First-principles data

| formula | method | remark | energy at the penetration transition state, referenced to the free atom [eV] | formation energy of the pass-through transition state, referenced to bulk In [eV] | transition-state energy for passing through the sheet, relative to an adatom on the pristine sheet [eV] |
|---|---|---|---|---|---|
| single In atom on suspended 1H-MoS$_2$ monolayer with a nearest opposite-face pair of S vacancies at 6% biaxial tension | r2SCAN+rVV10 | this method missed its lab check; the saddle is unconfirmed | -2.74 | -0.09 | -0.43 |